Simulation summary

Pu2Pd2In in P4/mbm / HSE06 (remark: not the ground state) / electronic density of states near the Fermi level (within about 0.2 eV) 0.498 states/eV per atom / spin polarization near E<sub>F</sub> -1.18 % / max. atomic spin moment m<sub>s</sub> 4.798 μB
BiMgSeS in R3m, #160 / PBEsol / electronic density of states near the Fermi level (within about 0.2 eV) 0.336 states/eV per atom / Fermi-surface average of v<sub>F</sub> 5.945 10⁵ m/s
Cu<sub>2</sub>AgSc<sub>2</sub> in I4/mmm, #139 / r²SCAN / electronic density of states near the Fermi level (within about 0.2 eV) 0.523 states/eV per atom
Ga<sub>6</sub>Al<sub>2</sub>Lu in P6/mmm, #191 / PBEsol (remark: doubtful: the k-mesh, or the interpolation on it, may be too coarse) / electronic density of states near the Fermi level (within about 0.2 eV) 0.384 states/eV per atom
PbIn<sub>2</sub>CoO<sub>6</sub> in R3, #146 / r²SCAN / electronic density of states near the Fermi level (within about 0.2 eV) 0.277 states/eV per atom / spin polarization near E<sub>F</sub> -95.98 % / max. atomic spin moment m<sub>s</sub> 2.710 μB
InAs in P6<sub>3</sub>/mmc, #194 / SCAN+rVV10 / electronic density of states near the Fermi level (within about 0.2 eV) 0.356 states/eV per atom / Fermi-surface average of v<sub>F</sub> 7.513 10⁵ m/s
AlNi<sub>6</sub>Cr in P4/mmm, #123 / PBEsol / electronic density of states near the Fermi level (within about 0.2 eV) 0.877 states/eV per atom / spin polarization near E<sub>F</sub> 57.08 % / max. atomic spin moment m<sub>s</sub> 1.310 μB
AlZnBa<sub>2</sub> in Imm2, #44 / PBEsol (remark: doubtful: the k-mesh, or the interpolation on it, may be too coarse) / electronic density of states near the Fermi level (within about 0.2 eV) 0.746 states/eV per atom / Fermi-surface average of v<sub>F</sub> 3.673 10⁵ m/s
NiCo<sub>3</sub> in R-3m, #166, +1.5% isotropic strain within the (0001) plane / AM05 / electronic density of states near the Fermi level (within about 0.2 eV) 1.145 states/eV per atom / Fermi-surface average of v<sub>F</sub> 2.912 10⁵ m/s / spin polarization near E<sub>F</sub> -72.12 % / max. atomic spin moment m<sub>s</sub> 1.626 μB / elastic strain energy 7.354 meV/atom / average in-plane stress (tensile positive) 8.049 GPa
Ga3BN3Sb in Cm, at 9 GPa / r²SCAN / electronic density of states near the Fermi level (within about 0.2 eV) 0.202 states/eV per atom
TiZr<sub>2</sub>S<sub>2</sub>Se<sub>4</sub> in P3m1, #156 / rev-vdW-DF2 / electronic density of states near the Fermi level (within about 0.2 eV) 0.165 states/eV per atom
Au<sub>4</sub>Cu<sub>5</sub>Ti in C2/m, #12 / vdW-DF3-opt2 / electronic density of states near the Fermi level (within about 0.2 eV) 0.388 states/eV per atom